Calculated properties

intermediate in the mechanism of Ir(SiCl$_{3}$)(CO)$_{3}$ + HCl formation from IrCl(CO)$_{3}$ + SiHCl$_{3}$ by vapor-phase silylation, singlet, whose only reacting bonds are the old Ir-Cl and the new Ir-Si
functional: ωB97X-D3(BJ)
Ir-Cl distance (bond that the reaction breaks): 2.43 Å
Ir-Cl Mayer bond order (bond that the reaction breaks): 0.65
H-Si distance (bond that the reaction breaks): 2.70 Å
H-Si Mayer bond order (bond that the reaction breaks): 0.05
Ir-Si distance (bond that the reaction forms): 2.34 Å
Ir-Si Mayer bond order (bond that the reaction forms): 0.80